DFT results

According to r2SCAN+rVV10//rev-vdW-DF2, NH₃ on O-precovered Ir(111) (7.8 O/nm²) (1.03 nm² surface supercell) (remark: the same calculation in rev-vdW-DF2 missed its lab check on clean surfaces) has an adsorption energy (negative if bound) of -1.42 eV and a change in adsorption energy from the clean surface (positive if weaker) of 0.06 eV. At the ωB97M-V/SMD//B3LYP-D4 with no outer waters level, Co(CH₅N)(H₂O)₅²⁺ (aq) (octahedral, quartet, ligand bound by 1 amine N; ligand, in any protonation state: methylamine) shows a HOMO energy of -9.990 eV, a LUMO energy (may be a diffuse state) of 0.421 eV, a continuum solvation energy of -868.7 kJ/mol and a dipole moment (about the center of mass) of 1.77 D.